First-principles data

HSE06 on r2SCAN geometries predicts that an In atom (bonded to 6 O; to 5 O without the defect; 2.66 Å from the defect) at interstitial H (charge +1; as a hydroxyl; nearest metals Zn at 2.3 Å, In at 2.7 Å, In at 2.7 Å, In at 2.8 Å and Zn at 3.0 Å) in InGaZnO4 (amorphous, quench rate = 3 K/ps) (remark: such values missed their lab check, which had only other elements; a learned potential made the glass) has a ¹¹⁵In NMR quadrupolar coupling parameter C_Q of 180 MHz.